Simulation summary

Y-Ag-Al compound Y₄AgAl₃ in P4/mmm, #123 by OFR2 → density of states within about 0.2 eV of the Fermi level 0.596 states/eV per atom
copper silicide Cu₃Si in P6₃/mmc, #194, (0001) face, 6.1 Å thick layer by PBEsol+D3(BJ)-ATM (remark: doubtful) → density of states within about 0.2 eV of the Fermi level 0.332 states/eV per atom
Sc3Ir2Ga4 in C2/m, (110) surface, 7.8 Å film by HSE06 → density of states within about 0.2 eV of the Fermi level 0.472 states/eV per atom
SrAuGa2Sn in Imm2, (100) surface, 4.4 Å film by LDA (remark: doubtful) → density of states within about 0.2 eV of the Fermi level 0.473 states/eV per atom
Pd-Cu-In compound Pd₇Cu₄In in P1̄, #2, (001) face, 19.8 Å thick layer by WC → density of states within about 0.2 eV of the Fermi level 0.481 states/eV per atom
Sr-Mg-Ag-Sn compound SrMgAgSn₂ in I4̄m2, #119, (100) face, 9.2 Å thick layer by r2SCAN (remark: doubtful) → density of states within about 0.2 eV of the Fermi level 0.314 states/eV per atom
Ta-W-Mo compound Ta₃WMo in C2/m, #12, (001) face, 11.1 Å thick layer by r2SCAN+SOC → density of states within about 0.2 eV of the Fermi level 0.855 states/eV per atom
Sr3Co2O4Cl2, (101) film, about 8 Å thick, with Fe for the outermost Co by PBEsol → density of states within about 0.2 eV of the Fermi level 0.277 states/eV per atom, spin polarisation near the Fermi level -77.38 %, largest spin moment on one atom 3.059 μB
In3Te2 in R-3m, (11-20) surface, 4.3 Å film by r2SCAN (remark: doubtful) → density of states within about 0.2 eV of the Fermi level 0.229 states/eV per atom
Mg-Ag-Al compound MgAg₄Al₂ in R3̄m, #166 by r2SCAN+rVV10 → density of states within about 0.2 eV of the Fermi level 0.261 states/eV per atom
strontium calcium indium nitride SrCaInN in Cmcm, #63, (001) face, 14.8 Å thick layer by PBEsol → density of states within about 0.2 eV of the Fermi level 0.395 states/eV per atom
La3P2S in P-3m1, (11-20) surface, 8.4 Å film by r2SCAN+SOC → density of states within about 0.2 eV of the Fermi level 0.438 states/eV per atom
Sr-Au-In compound Sr₃Au₂In₇ in C2/m, #12, (100) face, 15.0 Å thick layer by r2SCAN+rVV10 (remark: doubtful) → density of states within about 0.2 eV of the Fermi level 0.452 states/eV per atom
Y-Cu-Ga compound Y₂CuGa in Fm3̄m, #225, (110) face, 4.9 Å thick layer by HSE06 → density of states within about 0.2 eV of the Fermi level 0.701 states/eV per atom
Co4Ni5 in I4/mmm, (100) surface, 11.0 Å film by PBEsol → density of states within about 0.2 eV of the Fermi level 1.180 states/eV per atom, spin polarisation near the Fermi level -70.71 %, largest spin moment on one atom 1.920 μB
Ti-Ta-Ru-Al compound TiTa₂Ru₄Al in P4/mmm, #123 by HSE06 → density of states within about 0.2 eV of the Fermi level 0.312 states/eV per atom
ZrIrNiAl in F-43m, (110) surface, 4.4 Å film by BEEF-vdW → density of states within about 0.2 eV of the Fermi level 0.878 states/eV per atom
GdPdTl in P-62m, (10-10) surface, 20.0 Å film by HSE06 → density of states within about 0.2 eV of the Fermi level 0.500 states/eV per atom, spin polarisation near the Fermi level -7.59 %, largest spin moment on one atom 7.213 μB
Hf-Ni-Zn-Al compound Hf₂Ni₄ZnAl in P3̄m1, #164, (112̄0) face, 10.1 Å thick layer by HSE06 → density of states within about 0.2 eV of the Fermi level 0.458 states/eV per atom
hafnium nitride Hf₅N₄ in I4/m, #87, (100) face, 10.6 Å thick layer by HSE06 → density of states within about 0.2 eV of the Fermi level 0.387 states/eV per atom
Mo-Pt compound MoPt₅ in P6̄2m, #189, (101̄0) face, 4.1 Å thick layer by PBEsol → density of states within about 0.2 eV of the Fermi level 1.703 states/eV per atom
Ag-Cu-Ni-Sn compound AgCu₃Ni₂Sn₂ in R3̄m, #166, (112̄0) face, 6.4 Å thick layer by PBEsol (remark: doubtful) → density of states within about 0.2 eV of the Fermi level 0.450 states/eV per atom
Ta-Cr compound Ta₃Cr in P4/mmm, #123, (110) face, 4.5 Å thick layer by HISS+SOC (remark: doubtful) → density of states within about 0.2 eV of the Fermi level 0.911 states/eV per atom
Sc₄BBi₂ in I4/mmm, #139 by PBEsol → density of states within about 0.2 eV of the Fermi level 0.694 states/eV per atom, shear modulus (Hill average) 37.03 GPa, Young's modulus (Hill average) 94.59 GPa, elastic constant C11 160.3 GPa, elastic constant C12 22.88 GPa, elastic constant C13 25.79 GPa